| Formula | Symmetry | Functional | Heat of formation [eV per atom] | observed |
|---|---|---|---|---|
| Au$_3$W$_2$Nb$_4$Ta$_6$ | Cmmm | DFT-r2SCAN | -0.02 | - |
| (ClOF3)2(Cl2) | P-1 | r2SCAN+rVV10 | -0.50 | - |
| Mg$_2$LiNTe | P4/mmm | DFT-PBE | -0.75 | - |
| PBr5 | P63/mmc | optB86b-vdW | -0.14 | PBr5 (Pbcm): formation enthalpy = -276 kJ/mol, or -0.477 eV/atom (298 K, relative to white phosphorus) |
| Al$_2$InRb | C2 | DFT-r2SCAN | -0.08 | - |
| Ba2CoTaSe6 | C2/m | r2SCAN+rVV10 | -1.36 | - |
| VBrF | I4$_1$md | r2SCAN+U | -1.94 | - |
| NiGdP | P6$_3$/mmc | DFT-r2SCAN | -1.29 | - |